Computed values

compound & system & functional & ¹³C Fermi contact term a [MHz] & dipolar ¹³C hyperfine coupling constant T (A∥ = a_iso + 2T) [MHz] & local spin population from Voronoi analysis [electrons] \\
\hline
4H-carborundum & carbon-on-silicon antisite defect neighboring a substitutional sulfur impurity at the carbon site, 4H polytype, charge +1, spin 1/2, on the hexagonal site of C and the quasi-cubic site of Si, about Cs symmetry, nucleus: C with 4 Si at 1.88 to 1.90 Å, 4.38 Å from the atom with the most spin & DD-PBE0 on HSE06 geometries & 17.3 & 1.51 & 0.015 \\